Simulation summary

r2SCAN predicts that As substituting for Si at the Σ5 (001) twist grain boundary in diamond-cubic Si (substituting on the most open Si site, charge 0, one solute atom per 1.48 nm²) (remark: not checked against measurements; a carrier is delocalized, so it depends on the cell's size) has a segregation energy from a substitutional site in bulk Si (negative if bound) of -0.22 eV.